| Crystal | System | Method | Remark | Result |
|---|---|---|---|---|
| amorphous Si3N4 slab bearing 4.3 NH2 and 4.3 NH per square nanometer of surface | etch step (*N)3Si(NH2) + HF(g) + NH3(g) → (*N)2SiF(NH2) + *NH + NH3(g) (HF breaking the Si-N back bond, with NH3 as the proton's relay), scission of the 1.77 Å bond at the Si with starting Si-N bonds of 1.72, 1.75, 1.77 and 1.77 Å, in-plane cell area 1.16 nm² | r2SCAN+rVV10 | not checked against measurements; one patch of a glass that a learned potential made; one site of one small amorphous model; the surface is metastable, as it has a lower form | ΔE_ads of the co-adsorbed reactant pair (negative if favorable) -1.41 eV |
| the reaction acac* + CH3CH2OH* → Hacac* + CH3CH2O* on Ni(111) | Hacac: acetylacetone (enol), acac: acetylacetonate | RPBE//rev-vdW-DF2 | a lower minimum lies just before the saddle | activation barrier from reactants adsorbed at infinite separation 0.42 eV |
| gaseous VBr3 | name: vanadium tribromide | r2SCAN-D4//ωB97X-D3(BJ) | the singlet is spin-contaminated, so the true gap is probably about twice this | E(singlet) − E(triplet) 0.37 eV |
| a-InGaO (In:Ga = 3:1) | Ga atom (bonded to 4 O; 3.69 Å from the defect) at an O vacancy (charge +2; the missing O was bonded to 2 In and 1 Ga; nearest metals In at 2.1 Å, Ga at 2.4 Å, In at 2.8 Å, In at 3.1 Å and In at 3.5 Å) | LAK on r2SCAN geometries | such values missed their lab check; a learned potential made the glass; includes a lasting rearrangement of the glass; the sign means little, as η is near 1 | ⁷¹Ga quadrupole coupling constant (C_Q) -11.9 MHz |
| amorphous Al2O3 with 7.2 OH per 100 Å² of surface | reaction O-H* + Mo(NtBu)2(NMe2)2 → O-Mo(NtBu)2(NMe2)* + HNMe2 (Mo(NtBu)2(NMe2)2 = bis(tert-butylimido)bis(dimethylamido)molybdenum) at a full inhibitor layer of ethanol (bound by EtOH + OH* → C2H5O* + H2O; 5.4 per nm²), 1.11 nm² supercell, gas pressure 10 Pa | transition-state theory on optB88-vdW//r2SCAN+rVV10 | not checked against measurements; a surface atom is drawn up, over an unknown barrier; an unconfirmed saddle; crowded by its periodic images; one patch of a glass that a learned potential made; the slab has a lower form; with estimated vibrations | log k (base 10, k in s⁻¹) for the surface reaction from the adsorbed state at 250 °C -15.4 |
| model SiOCH: methylated a-SiO2, 2.8 Si-CH3 nm⁻², 1.4 OH nm⁻² | reaction [C4H10O3Si]H* + Ru(EtCp)2 → [C4H10O3Si]Ru(EtCp)* + EtCpH (Ru(EtCp)2 = bis(ethylcyclopentadienyl)ruthenium) at a full inhibitor layer of butyltrihydroxysilane (bound by Si(nBu)(OH)3 → SiC4H11O3* + H*; 2.8 per nm²), lateral cell area: 1.45 nm² | r2SCAN+rVV10 | one patch of a glass that a learned potential made; the slab may have a lower form | interatomic distance between the reacting hydrogen and carbon atoms at the transition state 1.35 Å; interatomic distance between the reacting ruthenium and oxygen atoms at the transition state 2.15 Å; interatomic distance between the reacting oxygen and hydrogen atoms at the transition state 1.24 Å; TS Ru–C distance (reacting, shortest of 5) 2.19 Å; transition-state Ru···C separation, maximum of 5 reacting pairs 3.02 Å |
| H2 adsorbed on Ru(0001) precovered with 1.3 chd per nm² | 1.59 nm² cell, chd: 1,3-cyclohexadiene | RPBE//rev-vdW-DF2 | the same calculation in rev-vdW-DF2 missed its lab check on clean surfaces; it may split as it lands; the search may have missed a lower arrangement of the layer; the clean surface's cell may differ in width | ΔΔE_ads vs. clean surface (positive = weaker binding) 0.03 eV |
| single gas-phase pair of neutral Rb and Mo atoms | lowest electronic state identified | scalar-relativistic r2SCAN | - | energy of the HOMO with the atoms 0.3 Å apart -4.47 eV; energy of the HOMO with the atoms 0.4 Å apart -2.44 eV; energy of the HOMO with the atoms 0.45 Å apart -5.12 eV; energy of the HOMO with the atoms 0.5 Å apart -5.46 eV; energy of the HOMO with the atoms 0.6 Å apart -4.86 eV; energy of the HOMO with the atoms 0.7 Å apart -4.94 eV |
| the gas-phase dissociation TiF3(NH2)⁺ → TiF3⁺ + NH2 | - | ωB97M-V//ωB97X-D3(BJ) | not checked against measurements | 0 K dissociation energy 2.75 eV |
| the reaction cyclo[C(CH2CH3)CH2CHCHCHCH]* → PhEt* + H* on Mo(110) | PhEt: ethylbenzene | harmonic transition-state theory on RPBE//rev-vdW-DF2 | - | base-10 logarithm of the forward reaction rate constant in s⁻¹ at 200 °C 13.0; base-10 logarithm of the forward reaction rate constant in s⁻¹ at 300 °C 13.1; base-10 logarithm of the forward reaction rate constant in s⁻¹ at 400 °C 13.1; log10 of the reverse rate constant in s⁻¹ at 300 °C, per site at unit coverages 3.0 |
| the gas-phase reaction MoO(NMe2)4 → MoO(NMe2)3 + NMe2 | - | a collision-limit estimate on ωB97M-V//PBE0-D3(BJ) | not checked against measurements; unsure, as CCSD(T) disagrees | upper bound on log10(k∞/s⁻¹) at 200 °C 7.2; upper bound on log10(k∞/s⁻¹) at 300 °C 9.4; upper bound on log10(k∞/s⁻¹) at 400 °C 11.0 |
| clean C54-TiSi2(001) surface | reaction Hf(NMe2)4 → Hf(NMe2)3* + NMe2* (Hf(NMe2)4 = tetrakis(dimethylamido)hafnium) at a full inhibitor layer of acetic acid (bound by AcOH → C2H3O2* + H*; 3.2 per nm²), less one molecule per cell,, 1.57 nm² supercell, gas pressure 10 Pa | transition-state theory on rev-vdW-DF2//r2SCAN+rVV10 | not checked against measurements; no saddle was found; other bonds change too; the product can fall back, so it assumes a further step that takes 1 s; the products lie above the transition state; the slab has a lower form; with estimated vibrations | log10 of the net rate per site in s⁻¹ at 150 °C, ignoring competing reactions -22.9; log10 of the net rate per site in s⁻¹ at 250 °C, ignoring competing reactions -22.2; log10 of the net rate per site in s⁻¹ at 350 °C, ignoring competing reactions -21.6 |